{"compound": "LuBiAl2O6", "space_group": "R3", "system": "+2.4% biaxial strain in the (0001) plane", "method": "mBJ", "theoretical smallest direct gap [eV]": 3.807}
{"compound": "alpha-SnCN2H5I3", "space_group": "Amm2", "system": "-1.5% uniaxial strain along [010]", "method": "HSE06@PBE", "theoretical smallest direct gap [eV]": 1.246}
{"compound": "ordered PbZr0.5Hf0.5O3", "space_group": "I4mm", "method": "HSE06 hybrid DFT", "theoretical smallest direct gap [eV]": 3.706}
{"compound": "InAgSi2O6", "space_group": "I-42m", "system": "at 8 GPa", "method": "PW91", "theoretical smallest direct gap [eV]": 1.229}